Cu (copper) [Fm-3m, no. 225], Mn impurity on the (111) surface, Mn_ad bound to the close-packed B-step with a triangular microfacet, one adatom per 7.6 Å step length, non-reconstructed (332) vicinal slab, 11.7 Å terraces by RPBE on rescaled PBEsol geometries => Mn magnetic moment 4.2 μ_B
RhAl [Pm-3m], Mn on Rh's site at the antiphase boundary on (110), with a shift of 1/2[1-11], after sliding sideways from the ideal structure by r2SCAN => μ(Mn) at the nearest site to the fault plane 3.60 μ_B, μ(Mn) far from the fault 2.71 μ_B